Calculated properties

crystal, space group, case, functional, remark, "slope of defect formation energy vs. (001) biaxial tensile strain, charge state -3, Fermi level at VBM [meV/%]", "slope of defect formation energy vs. tensile strain, uniaxial stress along [100], charge -3, Fermi level at the valence band edge [meV/%]"
monoclinic HfO2, P21/c, "W on Hf's site next to a vacancy of Hf, in its lowest form at each charge", DD-r2SCAN, the supercell may bias an open shell's anisotropy; not checked against measurements, -142, -150